Computed values

- magnesium cadmium zinc sulfide (MgCd2ZnS4) [Pm, monoclinic], neutral S-site vacancy (V_S) (next to 3 Cd and 1 Mg), 32-atom host supercell, chemical potentials taken from the elemental phases: SevenNet-l3i5 (machine-learned potential) energy of formation 2.35 eV
- BaTiO3 (barium titanium oxide) [Amm2, orthorhombic], neutral Ba-site vacancy (V_Ba), +2.4% biaxial (001) strain, 30-atom supercell, elemental reference states: RPBE (remark: doubtful: it includes the strain energy of another functional's geometry) energy of formation 8.27 eV
- RuAl (ruthenium monoaluminide) [P4/mmm, tetragonal], neutral Ru-site vacancy (V_Ru), 32-atom supercell at -2.4% equibiaxial strain parallel to (001), Al-rich growth conditions: AM05 (remark: doubtful: it includes the strain energy of another functional's geometry) energy of formation 0.51 eV
- AlPO4 (aluminum orthophosphate) [I-4, tetragonal], neutral interstitial Cu (Cu_i), -1.5% biaxial (001) strain, 48-atom supercell, elemental reference states: LDA (remark: doubtful: it includes the strain energy of another functional's geometry) energy of formation 4.01 eV
- hafnium titanium oxide (HfTi3O8) [Cmmm, orthorhombic], neutral O-site vacancy (V_O) (site 3 of 3), 24-atom host supercell, chemical potentials taken from the elemental phases: optB88-vdW (remark: doubtful: it includes the strain energy of another functional's geometry) energy of formation 5.35 eV
- Li2S (dilithium sulfide) [Immm, orthorhombic], neutral interstitial S (S_i), 24-atom supercell at +3.6% equibiaxial strain parallel to (110), Li-rich growth conditions: GGA-PBEsol (remark: doubtful: it includes the strain energy of another functional's geometry) energy of formation 5.18 eV
- Pd2SbHg [Fm-3m], neutral Pd-on-Hg antisite, 32-atom cell, from the pure elements: r²SCAN (remark: doubtful: it includes the strain energy of another functional's geometry) energy of formation -0.91 eV
- HfZrCN [P4/mmm], neutral B interstitial, 32-atom cell, from the pure elements: PET-MAD-S 1.6 (machine-learned potential) energy of formation 4.23 eV
- Ge11Si4C [Pm, monoclinic], neutral Ge-site vacancy (V_Ge) (site 7 of 11), 32-atom host supercell, chemical potentials taken from the elemental phases: GGA-PBE energy of formation 2.15 eV
- HfZrTi2O8 [Pmm2], neutral O vacancy (site 5 of 8), 24-atom cell, from the pure elements: GGA-PBE energy of formation 6.12 eV
- InSb (indium monoantimonide), neutral In-site vacancy (V_In), In-rich limit, 32-atom supercell: GGA-PBE energy of formation 2.43 eV
- Si3CO8 [C2, monoclinic], neutral O-site vacancy (V_O) (site 2 of 4), 24-atom host supercell, chemical potentials taken from the elemental phases: PBE+D3(BJ) (remark: doubtful: it includes the strain energy of another functional's geometry) energy of formation 4.52 eV
- TiO2 (titanium(IV) oxide) [Fd-3m, cubic], neutral O-site vacancy (V_O), O-rich limit, 24-atom supercell: r2SCAN+rVV10 energy of formation 6.32 eV
- MgZnO2 [P3m1], neutral Cu interstitial, 36-atom cell, from the pure elements: AM05 (remark: doubtful: it includes the strain energy of another functional's geometry) energy of formation 4.27 eV
- hafnium titanium sulfide (HfTiS4) [Pc, monoclinic], neutral Ti antisite on the Hf site (Ti_Hf), 24-atom host supercell, chemical potentials taken from the elemental phases: PET-MAD-S 1.6 (machine-learned potential) energy of formation 1.17 eV
- Mg2GeSiO6 [R3], neutral O vacancy (site 2 of 2), 40-atom cell, from the pure elements: MACE-MPA-0 (machine-learned potential) energy of formation 5.37 eV